Simulation summary

Al<sub>5</sub>PdY (P4/mmm), neutral N in an interstitial position (N<sub>i</sub>), pure-element reservoirs, 28-atom supercell by hybrid DFT (HSE06) (remark: doubtful: it includes the strain energy of another functional's geometry) -> formation energy -0.69 eV
AgHS (C2/m), neutral O in an interstitial position (O<sub>i</sub>), pure-element reservoirs, 24-atom supercell by DFT (r2SCAN) -> formation energy -0.58 eV
ordered InSe<sub>0.75</sub>S<sub>0.25</sub> (Pm), neutral Se-site vacancy (V<sub>Se</sub>) (site 1 of 3), pure-element reservoirs, 32-atom supercell by rVV10 -> formation energy 2.02 eV
Ba2Au2SnAs (P-6m2), neutral Ba vacancy, 24-atom cell, from the pure elements by DFT (PBEsol) -> formation energy 3.78 eV